Simulation summary

PtGeIrAsS2 in Pc; r2SCAN+rVV10; bulk modulus 170 GPa
BaSrPdO$_{3}$ in Fddd; r2SCAN+rVV10; calculated band gap E$_{g}$ 0.69 eV